Calculated properties

Task: estimate the r²SCAN result for Na5Gd4Si4O16F (#82) (remark: without LO-TO splitting).
Answer: highest-frequency Γ mode without LO–TO splitting 967 1/cm

Q: What does r2SCAN+U give for 8H hexagonal perovskite Ba2CrTaO6 (remark: without LO-TO splitting)?
A: The highest-frequency Γ mode without LO–TO splitting is 837 1/cm.

Q: What does r2SCAN+rVV10 give for Eu2PI (#166) (remark: without LO-TO splitting)?
A: The highest-frequency Γ mode without LO–TO splitting is 228 1/cm.

Task: estimate the r²SCAN result for Cu2TiSe3 (#12) (remark: without LO-TO splitting).
Answer: highest-frequency Γ mode without LO–TO splitting 319 1/cm

Task: estimate the r²SCAN result for Hf2Ni2InBi (#122) (remark: without LO-TO splitting).
Answer: highest-frequency Γ mode without LO–TO splitting 228 1/cm

Task: estimate the r2SCAN+rVV10 result for BiInSe2 (C2/m) (remark: has imaginary modes; without LO-TO splitting).
Answer: highest-frequency Γ mode without LO–TO splitting 207 1/cm

Task: estimate the r²SCAN result for Ca4Ta6O19 (#197) (remark: without LO-TO splitting).
Answer: highest-frequency Γ mode without LO–TO splitting 826 1/cm

Q: What does r²SCAN give for BaBOF3 (#14) (remark: without LO-TO splitting)?
A: The highest-frequency Γ mode without LO–TO splitting is 1236 1/cm.

Q: What does r2SCAN+U give for Ba2FeScO6 (#225) (remark: without LO-TO splitting)?
A: The highest-frequency Γ mode without LO–TO splitting is 670 1/cm.

Task: estimate the r2SCAN+rVV10 result for Ba2Ca2BiPO (#107) (remark: without LO-TO splitting).
Answer: highest-frequency Γ mode without LO–TO splitting 308 1/cm

Task: estimate the r2SCAN+U result for CaIn2CrF6 (#59) (remark: has imaginary modes; without LO-TO splitting).
Answer: highest-frequency Γ mode without LO–TO splitting 518 1/cm

Q: What does r²SCAN give for Tl2TiO3 (#62) (remark: without LO-TO splitting)?
A: The highest-frequency Γ mode without LO–TO splitting is 787 1/cm.

Q: What does r2SCAN+rVV10 give for Sr4OCl6 (strontium oxide chloride) (#186) (remark: without LO-TO splitting)?
A: The highest-frequency Γ mode without LO–TO splitting is 393 1/cm.

Task: estimate the r²SCAN result for La3AuSiS7 (P63) (remark: without LO-TO splitting).
Answer: highest-frequency Γ mode without LO–TO splitting 541 1/cm

Task: estimate the r2SCAN+rVV10 result for Ba2P2S6 (P21/c) (remark: without LO-TO splitting).
Answer: highest-frequency Γ mode without LO–TO splitting 608 1/cm

Q: What does r²SCAN give for GaSnIrS2 (#8) (remark: without LO-TO splitting)?
A: The highest-frequency Γ mode without LO–TO splitting is 344 1/cm.